monoclinic hafnium(IV) oxide, palladium dopant on a hafnium site (Pd(Hf)), net magnetization 1 μB (q = -3), 0 μB (q = -4) by DD-r²SCAN (remark: it has rearranged away from the named sites; a lower electronic state was found; the host also self-traps holes; such values missed their lab check) => classical (Franck-Condon) emission energy for radiative hole capture at charge -4 3.38 eV